{"formula": "alpha-quartz silica", "case": "palladium atom occupying a silicon lattice site, most stable geometry for each charge state", "xc": "HSE06 hybrid DFT", "remark": "the spin is unsure; not checked against measurements", "defect relaxation volume for q = 0 [Å³]": 4.6}
{"formula": "indium zinc oxide (amorphous, 1 In per 3 Zn)", "case": "O atom (bonded to 4 Zn; 2.98 Å from the defect) at an O vacancy holding two H (charge +2; as one H on metal and a hydroxyl; the missing O was bonded to 2 In and 2 Zn; nearest metals Zn at 1.8 Å, Zn at 2.3 Å, In at 2.5 Å, In at 2.6 Å and Zn at 2.8 Å)", "xc": "HSE06 on r2SCAN geometries", "remark": "such values missed their lab check; a learned potential made the glass", "¹⁷O QCC (C_Q) [MHz]": 2.43}
{"formula": "Ba-doped polar orthorhombic HfO2 (Pca2₁) with Ba on 3.12% of cation sites and charge-compensating vacancies on 1.56% of O sites", "case": "film orientation (111), biaxial strain -2%, one Hf31BaO63 SQS, switching path: uniform, via tetragonal", "xc": "DFT (PBEsol)", "remark": "not checked against measurements; the tetragonal structure is no minimum here, so the path may pass by others", "ΔE_sw (switching barrier) [meV per formula unit]": 76.1, "energy offset of the reversed-polarization state from the starting state, without dopant migration [meV per formula unit]": 65.4, "ferroelectric polarization P_s along c, half of the total reversal 2P_s [μC/cm2]": 53.0}
{"formula": "LiTaO3 (lithium tantalate)", "sg": "R3c, No. 161", "case": "LiNbO3 structure, sheared on the (0001) plane in the [-1100] direction, all other stresses zero", "xc": "RPBE", "remark": "past the first instability in r2SCAN", "τ_true(γ = 17.5%) [GPa]": 8.57}
{"formula": "gas-phase reaction ZnH(CF3) → Zn(CF3) + H", "xc": "a collision-limit estimate on r2SCAN-D4//PBE0-D3(BJ)", "remark": "not checked against measurements", "log10 of an upper bound on the high-pressure rate constant in s⁻¹ at 200 °C": -18.6, "log10 of an upper bound on the high-pressure rate constant in s⁻¹ at 300 °C": -12.5, "log10 of an upper bound on the high-pressure rate constant in s⁻¹ at 400 °C": -8.1}
{"formula": "bare (110) face of RuAl", "case": "Mo atom (in Cl2MoO2; bonded to 2 O and 2 Cl, and to 2 Ru of the surface) of reacted MoO2Cl2 (split into Cl2MoO (on Al and Ru) and O (on Al and Ru)), adsorbed at an areal density of 1.00/nm²", "xc": "r2SCAN on r2SCAN+rVV10 geometries", "remark": "other products may be lower", "Mo Bader charge (ground state) [e]": 1.67, "QTAIM charge of Mo in the presence of the core hole, including the hole's charge [e]": 1.24, "adsorbate Bader electron gain in the core-hole state (overstates charge transfer)": 1.23}
{"formula": "N on an outer site of S in free-standing monolayer TiS3", "xc": "HSE06 hybrid DFT", "remark": "such sites, shapes and spins missed their lab check", "total spin magnetization for charge state -1 [μB]": 0.0, "nearest-neighbour N–S distance in charge state -1 [angstrom]": 1.71, "N Bader charge, charge state -1 [e]": -1.18}
{"formula": "HfO2 on (001) Si with a nitrided SiO2 IL", "case": "O atom (bonded to 2 Si at 1.66 to 1.68 Å and 1 Hf at 2.71 Å; 2.3 Å into the amorphous SiO2 from the SiO2/HfO2 interface nearest the channel's upper face) in a stack", "xc": "PBEsol ΔSCF on HSE06 geometries", "remark": "atoms' shifts narrowly missed their lab check; one small model of the interface", "O 1s core-electron binding-energy shift ΔE_b against the interior average of the amorphous SiO2 on the top face of the channel [eV]": 0.17, "oxygen 1s chemical shift excluding final-state screening, referred to the average photoemission line inside the amorphous SiO2 on the upper surface of the channel [eV]": 0.44, "final-state contribution to the O 1s core-level shift relative to the mean line inside the amorphous SiO2 on the upper face of the channel [eV]": -0.27}
{"formula": "single Sn atom on unsupported monolayer hexagonal BN with a six-atom ring hole passivated by 6 H, one per rim atom", "case": "at its adsorption site", "xc": "r2SCAN+rVV10", "Sn Bader charge [e]": 0.02, "local magnetic moment on the Sn atom from Hirshfeld partitioning [μB]": 1.66, "total magnetisation [μB]": 2, "distance of closest approach between Sn and N atoms [angstrom]": 2.55}
{"formula": "Rh (rhodium)", "sg": "Fm-3m, No. 225", "case": "Rh-site Mo impurity at the 60° dislocation (b = 1/2⟨110⟩), b = 1/2⟨110⟩, ξ ∥ ⟨110⟩, (111) glide plane, defect repeated periodically every 8.0 Å along the line", "xc": "r2SCAN on PBEsol geometries", "remark": "this method missed its lab check in other metals", "defect–dislocation interaction energy, with attraction counted as positive [eV]": 0.26}
{"formula": "wz-AlN with a cation-site Sb concentration of 25%", "case": "σ = 0, single SQS configuration, Al36Sb12N48", "xc": "r2SCAN+rVV10", "remark": "this method missed its lab check", "ε∞ (E ⊥ c)": 6.95, "out-of-plane optical dielectric constant (parallel to c)": 7.57}
{"formula": "w-aluminum nitride", "case": "silicon atom occupying a nitrogen lattice site, charge +2, spin 3/2, about C3v symmetry, nucleus: N with 4 Al at 1.84 to 1.91 Å, 3.17 Å from the atom with the most spin, mean of 6 alike", "xc": "r2SCAN on HSE06 geometries", "remark": "in a test radical the isotropic part was over 25% off the all-electron value", "a_iso(¹⁴N) [MHz]": 3.77, "¹⁴N anisotropic hyperfine constant b (A∥ = a + 2b) [MHz]": 1.31}
{"formula": "surface reaction CO(a) → C(a) + O(a) on the Ru(10-15) facet", "xc": "r2SCAN+rVV10//rev-vdW-DF2", "remark": "the same calculation in rev-vdW-DF2 missed its lab check", "energy barrier for the surface reaction from the adsorbed initial state [eV]": 0.94, "TS energy vs. gas-phase reactant [eV]": -1.46}
{"formula": "the gas-phase protolysis TiI4 + HCOOH → Ti(HCOO)I3 + HI", "xc": "ωB97X-D3(BJ)", "ΔS_rxn at 298 K and 1 bar [J/(mol K)]": 0.3, "zero-point energy correction to the reaction enthalpy [kJ/mol]": -14.3}
{"formula": "the gas-phase dissociative ionization e⁻ + Al(tBu) → Al + tBu⁺ + 2 e⁻", "xc": "CCSD(T)//ωB97X-D3(BJ)", "remark": "not checked against measurements", "thermodynamic threshold (T = 0 K) [eV]": 9.31}
{"formula": "a-InGaZnO (In:Ga:Zn = 2:2:1)", "case": "O atom (bonded to 1 In, 1 Ga and 1 Zn; 1.67 Å from the defect) at interstitial H (charge +1; as a hydroxyl; nearest metals Ga at 2.3 Å, Ga at 2.4 Å, Ga at 2.6 Å, Zn at 2.7 Å and In at 2.7 Å)", "xc": "r2SCAN meta-GGA", "remark": "not checked against measurements; a learned potential made the glass; without the cell's charged background, about 0.2 eV higher per unit of positive charge; with the core hole its sign may differ", "initial-state contribution to the O 1s binding energy shift from the average over O atoms in the defect-free film [eV]": 0.40, "defect-induced initial-state shift in the O 1s binding energy of the same atom [eV]": 0.46}